Computed values

When Ni substituting for Ga in wurtzite GaN [P63mc, no. 186] (charge 0, spin 3/2, about C3v symmetry, nucleus: Ga with 4 N at 1.94 to 1.95 Å, 3.18 Å from the atom with the most spin, mean of 6 alike) is calculated with HSE06 hybrid DFT (remark: the isotropic part lacks core polarization), the principal value of A(⁶⁹Ga) closest to zero is -0.85 MHz, the ⁶⁹Ga principal hyperfine coupling constant (second largest in magnitude) is -2.87 MHz and the principal value of A(⁶⁹Ga) with the greatest magnitude is -4.00 MHz.